Simulation summary

| crystal | space group | method | result |
|---|---|---|---|
| Ba2AuAs | Fm-3m | r2SCAN+rVV10 | vib. free energy (50 K) 12 meV atom⁻¹; vib. free energy (100 K) 2 meV atom⁻¹; vib. free energy (200 K) -35 meV atom⁻¹; vib. free energy (298 K) -83 meV atom⁻¹; vib. free energy (600 K) -276 meV atom⁻¹; vib. free energy (1000 K) -593 meV atom⁻¹ |
| Zn2SnSe4 | I-42m | r2SCAN+rVV10 and r2SCAN | highest longitudinal piezoelectric constant e 0.16 C m⁻²; maximum longitudinal piezoelectric strain coefficient 2.4 pC/N; largest shear piezoelectric modulus d 5.3 pC/N; unsigned hydrostatic piezo coefficient dh 0.0 pC/N; longitudinal piezoelectric g constant maximised over direction 26.9 mV m/N; max. thickness-mode k² 0.3 % |